- ZnO [P6₃mc, no. 186], V_O defect, site 2b at 1/3 2/3 0.29: r2SCAN with HSE06 band edges (remark: further charges may be stable) ZPL position for electron capture by a center of charge +1 1.23 eV, lattice reorganization energy λ (e⁻ capture, initial q = +1) 0.91 eV, average phonon energy for electron capture in charge state +1 30 meV, lower bound on the Huang–Rhys factor S for electron capture in charge state +1 30.3, classical NMP barrier (e⁻ capture, initial charge state +1) 0.03 eV
- Ba2ZnO3 [C2/c], (001) surface, ending in O over Ba, from the bulk band edges: HSE06 hybrid DFT electron affinity χ 0.68 eV
- (110)-oriented Ga₅Y₃ surface [Pnma, no. 62], top layer Ga, then a half layer of Ga, Ga and YGa: r2SCAN meta-GGA surface formation energy 1.26 J m-2
- AlCuP₂Se₆ [R3, no. 146], V_P defect: HSE06 hybrid DFT charge-state transition level (2-/3-) referenced to the VBM 2.17 eV, charge-state transition level (2-/3-) under the CBM 0.09 eV
- Sn₂SeS₃ [Pm, no. 6]: r2SCAN+rVV10 computed direct band gap 1.46 eV, bandgap calculated with spin–orbit coupling (SOC) 1.30 eV
- MgCa₂BaSi₂O₈ [P3̄, no. 147], N_O defect, site 6g at 0.12 0.35 0.68: r2SCAN with HSE06 band edges number of unpaired electrons (q = +1) 2, number of unpaired electrons (q = 0) 1, number of unpaired electrons (q = -1) 0.00
- HgNO₄H [P2₁/c, no. 14], Ag_Hg defect: r2SCAN+rVV10 with HSE06 band edges charge-state transition level (+/0) referenced to the VBM 0.89 eV, charge-state transition level (+/0) under the CBM 2.89 eV, charge-state transition level (0/-) referenced to the VBM 2.16 eV, charge-state transition level (0/-) under the CBM 1.62 eV
- w-AlN, O_N–Si_Al pair: HSE06 hybrid DFT (remark: shallow levels aren't counted) maximum stable defect charge q 2 e, most negative thermodynamically stable charge state -1 e
- PdRb₃H₅ [P4/mbm, no. 127], Rb_Pd defect: HSE06 hybrid DFT charge-state transition level (3+/+) referenced to the VBM 1.41 eV, charge-state transition level (3+/+) under the CBM 2.39 eV, charge-state transition level (+/-) referenced to the VBM 2.75 eV, charge-state transition level (+/-) under the CBM 1.05 eV
- monoclinic HfO₂ [P2₁/c, no. 14], C_O–Hᵢ pair: PBE0 charge-state transition level (3+/+) referenced to the VBM 2.92 eV, charge-state transition level (+/-) referenced to the VBM 3.26 eV, charge-state transition level (-/3-) referenced to the VBM 5.50 eV
- (101̄0)-oriented δ-TiU₂ surface, top layer U, then Ti: r2SCAN meta-GGA tensile surface stress τ averaged over in-plane directions 1.6 N/m
- zircon-type ZrSiO₄, V_O–V_Si pair: r2SCAN meta-GGA (remark: the host may rearrange around v_O–v_Si(+1); v_O–v_Si can rearrange into a lower defect) charge-state transition level (+/2-) referenced to the VBM 1.56 eV
- C₂H₅IN₆PbS [P2₁/c, no. 14]: r2SCAN+rVV10 computed monolayer band gap 3.33 eV, computed Eg (monolayer, with SOC) 2.96 eV
- (101̄)-oriented C₆H₆O₄ surface [P2₁/m, no. 11], top layer O (out of CO₂), then O, H, CO (out of CO₂) and C₂H, from the bulk band edges: HSE06 hybrid DFT electron affinity χ 2.74 eV
- (110)-oriented InScZnS₄ surface [Imma, no. 74], top layer a half layer of Zn, then ScInS₄, from the bulk band edges: HSE06 hybrid DFT electron affinity χ 4.38 eV
- (010)-oriented LT-Mo₂ZrO₈ surface, top layer a half layer of O, then O, Mo, 2 O, Zr, a half layer of O and O, from the bulk band edges: r2SCAN meta-GGA electron affinity χ 6.68 eV